Simulation summary

Crystal & Symmetry & Method & Remark & Highest optical phonon frequency at Γ [cm-1] \\
\hline
WRhNi$_4$ & No. 216 & SevenNet-0 (machine-learned potential) & without LO-TO splitting & 435 \\